Simulation summary

SnHfRa<sub>2</sub>O<sub>6</sub> in Fm-3m; r²SCAN with spin–orbit coupling; valence spin splitting 0.00 meV; valence spin splitting coefficient α 0.00 eV Å; conduction spin splitting 0.00 meV; conduction spin splitting coefficient α 0.00 eV Å
WBa<sub>3</sub>O<sub>5</sub>Br<sub>2</sub> in Cmcm; DFT (r2SCAN); electron effective mass 3.00 m_e
CuPbCs<sub>2</sub>F<sub>6</sub> in I4/mmm; r²SCAN+U; volume 18.3 Å³/atom
ZrTiAl2 in P4/mmm; DFT (r2SCAN); nearest neighbours (Ti–Al) 2.84 Å; nearest neighbours (Zr–Zr) 2.94 Å
La<sub>2</sub>Sb<sub>2</sub>O<sub>7</sub> in P1; r²SCAN shifted to the HSE06 gap; refractive index at long wavelengths 2.05; electronic permittivity 4.19; refractive index at 589 nm 2.10; birefringence at long wavelengths 0.045; birefringence at 589 nm 0.050; Abbe number 27
Sr3GaIrO7 in Cm; DFT (r2SCAN); shear modulus 65.6 GPa; Young's modulus 168 GPa; Poisson ratio 0.28; density 6.69 g/cm³; hydrostatic bulk modulus 121 GPa; universal anisotropy index 0.33
Pd<sub>6</sub>WMg in P4/mmm; DFT (r2SCAN); plasma frequency 2.36 eV; rms Fermi velocity 3.20 ×10⁵ m/s; resistivity times mean free path 33.2 ×10⁻¹⁶ Ω m²; lowest plasma frequency 1.74 eV; highest plasma frequency 2.62 eV; resistivity times mean free path along best axis 26.5 ×10⁻¹⁶ Ω m²
C<sub>12</sub>H<sub>8</sub>MnN<sub>4</sub>S<sub>2</sub> in C2/c; r²SCAN+rVV10; magnetic moment 0.00 μB/atom
KMgPO4 in P21/c; r²SCAN with spin–orbit coupling; valence spin splitting 0.00 meV; valence spin splitting coefficient α 0.00 eV Å; conduction spin splitting 0.00 meV; conduction spin splitting coefficient α 0.00 eV Å
SnY<sub>2</sub>F<sub>8</sub> in C2/m; DFT (r2SCAN) (remark: elastically unstable); elastic constant (C46) -7.8 GPa
KIn(SeO4)2 in R-3; DFT (r2SCAN); field gradient Vzz (K) 1.86 ×10²¹ V/m²; field gradient's asymmetry (K) 0.00; quadrupole coupling size (K) 2.71 MHz; highest NQR line (K) 1.36 MHz; field gradient Vzz (In) -2.08 ×10²¹ V/m²; field gradient's asymmetry (In) 0.00
Sr2Mn2SnO8 in C2/m; r²SCAN+U; shear modulus 50.5 GPa; Young's modulus 134 GPa; Poisson ratio 0.32; density 5.08 g/cm³; hydrostatic bulk modulus 124 GPa; universal anisotropy index 1.6
AuNiBa<sub>2</sub>As<sub>2</sub> in P-6m2; r²SCAN+rVV10; reflectance (450 nm) 30 %; reflectance (550 nm) 36 %; reflectance (633 nm) 41 %; reflectance (650 nm) 42 %
AlNiSc<sub>2</sub> in Pmm2; DFT (r2SCAN); formation energy -0.43 eV/atom
NpCs<sub>4</sub>Br<sub>7</sub> in C2/m; r²SCAN+rVV10; volume 43.5 Å³/atom
Sc<sub>4</sub>SiC<sub>2</sub>Bi in P-6m2; DFT (r2SCAN); mean Bader charge (Sc) 1.66 e; mean Bader charge (Si) -1.30 e; mean Bader charge (C) -2.22 e; mean Bader charge (Bi) -0.89 e